Task: estimate the r2SCAN result for the (001) facet of Ce-Pd-Bi compound Ce4Pd3Bi8 [P-4m2] (remark: on the Ce side of (001), next to Ce).
Answer: r2SCAN E_act for H2S_ads dissociation 0.05 eV, adsorption energy ΔE_ads of H2S dissociated into neighboring fragments, calculated with r2SCAN -1.26 eV and transition-state (TS) energy for H2S splitting at the r2SCAN level -0.487 eV

Q: What does r2SCAN give for the (100) facet of Pt5AuS8 (platinum gold sulfide) [F-43m]?
A: The surface energy per unit area is 0.51 J/m2.

Task: estimate the vdW-DF-cx result for skippenite (Bi2TeSe2) [R-3m].
Answer: heat of formation -0.30 eV/atom
In the lab, Bi2TeSe2 (R-3m) shows a formation enthalpy of -128 kJ/mol.

Q: What does HSE06 give for SnCdAg2Te2Se2 [Fmm2]?
A: The theoretical energy band gap is 0.41 eV.

Task: estimate the HSE06 result for wurtz-stannite CdLi2GeO4.
Answer: HSE06 bulk modulus 82 GPa, elastic shear modulus μ at the HSE06 level 39 GPa and Young's modulus calculated with HSE06 101 GPa

Q: What does r2SCAN give for the (10-10) facet of AgAlS2 (silver aluminum sulfide) [P3m1] (remark: may be polar)?
A: The surface energy per unit area is 0.47 J/m2.

Task: estimate the r2SCAN+rVV10 result for MnCr2O8 [C2/m].
Answer: magnetic moment 0.00 μ_B/atom

Q: What does r2SCAN+U give for ordered PbHf0.2Ti0.8O3 [Cm]?
A: The density is 8.28 g cm⁻³ and the formation energy ΔEcp relative to the most competing phases is 11 meV atom⁻¹.